Simulation summary

compound & case & method & remark & result \\
\hline
amorphous HfO2 with 6.7×10¹⁴ OH/cm² & reaction [C6H6O3P]* + HfCl4 → Cl* + [C6H6O3P]HfCl3* at a full inhibitor layer of phenylphosphonic acid (bound by PhPO3H2 + OH* → PC6H5O3* + H* + H2O; 3.3 per nm²), 1.19 nm² supercell, gas pressure 10 Pa & transition-state theory on HSE06-D3(BJ)//r2SCAN+rVV10 & not checked against measurements; from a constrained structure, not a true saddle; one patch of a glass that a learned potential made; the top may be a constrained point on the way into the layer; the top of the way in, as none of the reaction's own was located; with estimated vibrations & Arrhenius parameter Ea for the rate constant from the adsorbed state at 250 °C 0.64 eV; base-10 logarithm of the unimolecular rate constant from the adsorbed state in s⁻¹ at 250 °C 7.3; lg(rf / s⁻¹) per site, reverse reaction excluded, T = 250 °C 3.9 \\
amorphous SiO2 with 4.1×10¹⁴ OH/cm² & reaction O-[C3H9Si]* + TiBr4 → O-TiBr3* + [C3H9Si]Br at a full inhibitor layer of (dimethylamino)trimethylsilane (bound by SiMe3(NMe2) + H* → SiC3H9* + C2H7N; 2.8 per nm²), 1.45 nm² supercell, gas pressure 10 Pa & transition-state theory on r2SCAN+rVV10 & not checked against measurements; one patch of a glass that a learned potential made; the slab has a lower form; with estimated vibrations & Arrhenius parameter Ea for the rate constant from the adsorbed state at 400 °C 1.94 eV; log10(ν / s⁻¹) of the reaction out of the adsorbed state at 400 °C 12.1; base-10 logarithm of the unimolecular rate constant from the adsorbed state in s⁻¹ at 400 °C -2.4; log10 of the rate constant of the reverse reaction in s⁻¹ at 400 °C 1.5; log10 of the reactive sticking probability at 400 °C -16.7 \\